[HSE] Ni₃AgN (Pm3̄m), (001) biaxial strain, ε = +1.5%: density of electronic states g(E) within roughly 0.2 eV on either side of the Fermi level = 0.212 states/eV per atom, spin polarization ratio near the Fermi energy = 6.44 %, largest atomic spin magnetic moment = 0.575 μB, strain energy = 1.534 meV per atom, mean in-plane stress (negative in compression) = 2.877 GPa
[HSE] MoGeSi (Imm2), on the lattice of TiGeSi: density of electronic states g(E) within roughly 0.2 eV on either side of the Fermi level = 0.283 states/eV per atom, mean Fermi speed = 4.735 10⁵ m/s
[WC] CdSn₄Te₅ (I4/mmm): density of electronic states g(E) within roughly 0.2 eV on either side of the Fermi level = 0.130 states/eV per atom
[DFT-LDA] ZrVInC (P-3m1): density of electronic states g(E) within roughly 0.2 eV on either side of the Fermi level = 0.593 states/eV per atom
[rSCAN] VNi6Bi (P4/mmm) (remark: doubtful: the average over energy may be far from the value at the Fermi level itself, and can even change the other way): density of electronic states g(E) within roughly 0.2 eV on either side of the Fermi level = 0.752 states/eV per atom
[r²SCAN+SOC] Ti₅Ru (Cmmm), uniaxial [100] strain of +2%: density of electronic states g(E) within roughly 0.2 eV on either side of the Fermi level = 1.129 states/eV per atom, strain energy = 3.633 meV per atom, uniaxial stress (+ tensile, − compressive) = 3.654 GPa
[GGA-PBEsol] Sc2NiAl (Pmm2): density of electronic states g(E) within roughly 0.2 eV on either side of the Fermi level = 0.529 states/eV per atom, mean Fermi speed = 3.419 10⁵ m/s, G_VRH = 42.49 GPa, Young's modulus (Voigt–Reuss–Hill average) = 109.3 GPa, ν_VRH = 0.286, speed of sound (longitudinal, polycrystalline) = 5.793 km s⁻¹
[BLYP] Rb3P (P63/mmc): density of electronic states g(E) within roughly 0.2 eV on either side of the Fermi level = 0.766 states/eV per atom, G_VRH = 3.62 GPa, Young's modulus (Voigt–Reuss–Hill average) = 9.87 GPa, C11 = 15.87 GPa, C12 = 12.68 GPa, C13 = 5.51 GPa
[GGA-PBEsol] NbPt₂ (Fd3̄m): density of electronic states g(E) within roughly 0.2 eV on either side of the Fermi level = 1.101 states/eV per atom, G_VRH = 129.9 GPa, Young's modulus (Voigt–Reuss–Hill average) = 335.3 GPa, C11 = 389.6 GPa, C12 = 205.6 GPa, C44 = 163.7 GPa
[GGA-PBEsol] SnGe₅ (Imm2), (010) biaxial strain, ε = +3%: density of electronic states g(E) within roughly 0.2 eV on either side of the Fermi level = 0.066 states/eV per atom, strain energy = 17.55 meV per atom, mean in-plane stress (negative in compression) = 3.569 GPa
[HSE] Hf₂Mn₃Fe (R3̄m), +2% uniaxial deformation along [0001], cell otherwise fixed: density of electronic states g(E) within roughly 0.2 eV on either side of the Fermi level = 0.348 states/eV per atom, spin polarization ratio near the Fermi energy = 48.02 %, largest atomic spin magnetic moment = 3.858 μB
[vdW-DF3-opt1] MgTiCuZn (F4̄3m): density of electronic states g(E) within roughly 0.2 eV on either side of the Fermi level = 0.514 states/eV per atom, mean Fermi speed = 4.375 10⁵ m/s
[GGA-PBEsol] CeCoGe₃ (I4mm), uniaxial [100] strain of +1%: density of electronic states g(E) within roughly 0.2 eV on either side of the Fermi level = 1.283 states/eV per atom, strain energy = 0.876 meV per atom, uniaxial stress (+ tensile, − compressive) = 1.599 GPa
[GGA-PBEsol] Cr₂Mn₃Al (P4/mmm), +3% (001) biaxial strain, out-of-plane dimension fixed: density of electronic states g(E) within roughly 0.2 eV on either side of the Fermi level = 0.768 states/eV per atom, strain energy = 36.27 meV per atom, mean in-plane stress (negative in compression) = 16.22 GPa
[r²SCAN] MgLaAl₂ (P4/mmm): density of electronic states g(E) within roughly 0.2 eV on either side of the Fermi level = 0.385 states/eV per atom
[BEEF-vdW] TiAg₂In (P2/m): density of electronic states g(E) within roughly 0.2 eV on either side of the Fermi level = 0.745 states/eV per atom, mean Fermi speed = 3.154 10⁵ m/s